Computed values

r2SCAN+rVV10 run on hydroxylated α-cristobalite SiO2(101) (single silanols, 4.9 OH/nm²), reaction O-H* + BCl3 + NH3 → O-BCl2* + NH3·HCl (first ligand exchange), 1.63 nm² cell (remark: the saddle covers only a later part of the step; charges from the smooth valence density) finished: Bader charge QB (reacting O, TS) = -1.62 e, Bader charge QB (reacting H, TS) = 0.56 e, Bader charge QB (reacting B, TS) = 2.20 e, Bader charge QB (reacting Cl, TS) = -0.74 e, Bader charge QB (reacting N, TS) = -1.32 e
r2SCAN+rVV10 run on bare GeO2 rutile (110), etch step *Ge + *OH + HBr(g) → *Ge-Br + H2O(g) (HBr turning OH into H2O; once the site has reacted with 1 HBr), 1.07 nm² cell (remark: sensitive to the slab's thickness; charges from the smooth valence density) finished: net atomic charge of the reacting O in the TS from Bader analysis = -1.28 e, net atomic charge of the reacting Br in the TS from Bader analysis = -0.32 e, net atomic charge of the reacting H in the TS from Bader analysis = 0.41 e